| crystal | symmetry | method | remark | result |
|---|---|---|---|---|
| MgGa2O4 | No. 8 | r2SCAN | - | average Mg Bader charge 1.75 e; average Ga Bader charge 1.97 e; average O Bader charge -1.42 e |
| BaCaGe | Pnma | r2SCAN | - | average Ba Bader charge 1.12 e; average Ca Bader charge 1.30 e; average Ge Bader charge -2.42 e |
| LaCuAgSi2 | No. 119 | r2SCAN | - | electron occupation of the 5d subshell per lanthanum atom 2.3; centroid of the occupied La 5d PDOS (E_F = 0) -2.74 eV; electron occupation of the 4f subshell per lanthanum atom 0.2; centroid of the occupied La 4f PDOS (E_F = 0) -1.97 eV; electron occupation of the 3d subshell per copper atom 9.7; centroid of the occupied Cu 3d PDOS (E_F = 0) -3.27 eV |
| Sr3Rh7B2 | No. 166 | r2SCAN | - | shear modulus 50.2 GPa; Young's modulus 133 GPa; transverse contraction ratio 0.33; ρ_calc 8.42 g/cm3; bulk modulus (K) 127 GPa; universal elastic anisotropy (A_U) 0.56 |
| Li2CaCeS4 | P2/m | r2SCAN | - | principal component of the electric field gradient at the calcium site 0.82 ×10²¹ V/m²; calcium electric field gradient (EFG) asymmetry parameter 0.18; abs(C_Q) for Ca 0.814 MHz; highest Ca NQR frequency 0.174 MHz; principal component of the electric field gradient at the cerium site -7.49 ×10²¹ V/m²; cerium electric field gradient (EFG) asymmetry parameter 0.89 |
| Ti2MnPtSb2 | R3m | r2SCAN | - | elastic stiffness constant C11 190 GPa; elastic stiffness constant C12 72.8 GPa; elastic stiffness constant C13 65.8 GPa; elastic stiffness constant C33 197 GPa; elastic stiffness constant C44 57.1 GPa; elastic stiffness constant C14 -7.8 GPa |
| La2N2Te | No. 15 | r2SCAN | - | E_g (r2SCAN, no SOC) 0.87 eV |
| BaCuBe2F8 | C2/m | r2SCAN+U | - | average Ba Bader charge 1.77 e; average Cu Bader charge 1.50 e; average Be Bader charge 1.78 e; average F Bader charge -0.85 e |
| Mg5Ag | P4/mmm | r2SCAN | - | unscreened free-carrier plasma energy ħω_p 7.30 eV; smallest eigenvalue of the unscreened plasma frequency tensor 7.20 eV; lowest plasmon energy 10.19 eV; −ε_1/ε_2 at 633 nm 2.3; α_s (opaque sample) 13 %; T_lum (film thickness 10 nm) 22 % |
| Na2PaNp2Se6 | No. 12 | r2SCAN+rVV10 | - | net magnetization 0.00 μ_B/atom |
| Ti6Pd5Sn | Immm | r2SCAN | - | Ti-projected spin moment magnitude from a calculation with spin-orbit coupling 0.70 μB |
| Sr3LaAg4 | No. 123 | r2SCAN | metallic, and in good metals electrons carry most of the heat | bulk-to-shear modulus ratio 2.16; v_l 3.09 km s⁻¹; transverse wave speed c_T 1.65 km s⁻¹; average sound velocity 1.85 km s⁻¹; θ_D 179 K; minimal lattice thermal conductivity (k_min) 0.38 W/m·K |
| FeCr2TiO6 | No. 1 | r2SCAN+U | - | Curie temperature 88 K; magnetic transition temperature from mean-field theory (MFT) 146 K; Weiss constant θ -95 K; spin-wave bandwidth 29 meV; spin-wave stiffness 66 meV Å²; exchange constant A 0.53 pJ/m |
| Ti3Cu4Si2 | P-62m | r2SCAN | - | energy width ΔE of the hyperbolic window 0.00 eV; ⟨ε_2^inter⟩ (800–2500 nm) 34 |
| Ca2IrGa12 | No. 123 | r2SCAN | - | CIE 1976 lightness 82; color coordinate a* -3; yellowness (b*) -1; C* 3 |
| CsLiNpBr6 | P-31c | r2SCAN+rVV10 | - | net magnetization 0.00 μ_B/atom |
| CsYCoSe3 | Cmcm | r2SCAN+rVV10 | - | c-axis electron effective mass 1.4 m0; electron effective mass m_e* along the a direction 3.4 m0 |
| Pd2AlSn | No. 123 | r2SCAN | - | interband ε_2 at 0.5 eV 42; interband ε_2 at 0.75 eV 32; interband ε_2 at 1 eV 34; interband ε_2 at 1.25 eV 26; interband ε_2 at 1.5 eV 26; interband ε_2 at 2 eV 20 |
| AuHf4N2S | No. 187 | r2SCAN | - | average Au Bader charge -1.58 e; average Hf Bader charge 1.79 e; average N Bader charge -2.03 e; average S Bader charge -1.51 e |
| SrMg2PtSn | No. 107 | r2SCAN | - | plasma frequency 4.68 eV; RMS Fermi velocity 6.41 ×10⁵ m/s; figure of merit ρ_0λ 15.8 ×10⁻¹⁶ Ω m²; minimum unscreened plasma frequency 3.88 eV; largest intraband plasma frequency 5.97 eV; figure of merit ρλ along the optimal transport axis 10.9 ×10⁻¹⁶ Ω m² |
| CsLiCrTe3 | No. 11 | r2SCAN+rVV10 | - | net magnetization 0.46 μ_B/atom |
| SbP3Se9 | No. 9 | r2SCAN+SOC | - | electronic band gap at the r2SCAN+SOC level 1.30 eV |
| C24H20O10S2 | No. 2 | r2SCAN+rVV10 | - | principal component of the electric field gradient at the sulfur site 1.33 ×10²¹ V/m²; sulfur electric field gradient (EFG) asymmetry parameter 0.50; abs(C_Q) for S 2.24 MHz; highest S NQR frequency 1.16 MHz |
| KNaTe | No. 62 | r2SCAN+rVV10 | - | electron effective mass 0.25 m0 |
| CaAg4Al8 | I4/mmm | r2SCAN | metallic, and in good metals electrons carry most of the heat | bulk-to-shear modulus ratio 1.76; v_l 5.62 km s⁻¹; transverse wave speed c_T 3.19 km s⁻¹; average sound velocity 3.55 km s⁻¹; θ_D 407 K; minimal lattice thermal conductivity (k_min) 0.99 W/m·K |
| ZnTi6N4 | No. 63 | r2SCAN | - | plasma frequency 2.62 eV; RMS Fermi velocity 2.47 ×10⁵ m/s; figure of merit ρ_0λ 20.1 ×10⁻¹⁶ Ω m²; minimum unscreened plasma frequency 1.85 eV; largest intraband plasma frequency 2.94 eV; figure of merit ρλ along the optimal transport axis 16.7 ×10⁻¹⁶ Ω m² |
| Ca2MgZn3Al4 | No. 115 | r2SCAN | - | electron occupation of the 3d subshell per zinc atom 9.9; centroid of the occupied Zn 3d PDOS (E_F = 0) -7.49 eV; electron occupation of the 3p subshell per aluminum atom 3.1; centroid of the occupied Al 3p PDOS (E_F = 0) -2.38 eV |
| BaRh2Si9 | No. 15 | r2SCAN | - | V/N 17.3 Å3/atom |
| Ba2Pd2Ag | Immm | r2SCAN | - | Bader volume averaged over Ba sites 27.4 Å³; Bader volume averaged over Pd sites 26.4 Å³; Bader volume averaged over Ag sites 26.7 Å³ |
| (H5O2)(BF4) | No. 14 | r2SCAN+rVV10 | - | pressure derivative of the band gap 49.3 meV/GPa; theoretical band gap volume deformation potential -1.01 eV; theoretical dE_g^dir/d ln V -1.19 eV; bulk modulus (K) 20.4 GPa |
| Rb2KCmF6 | No. 14 | r2SCAN | - | Cm spin moment magnitude (with SOC) 6.18 μB; total spin magnetic moment with spin-orbit coupling 6.83 μB per formula unit |
| HfTiNb | C2/m | r2SCAN | - | real relative permittivity (n² − k²) at 633 nm 0.57; imaginary part of the dielectric constant at a wavelength of 633 nm 20 |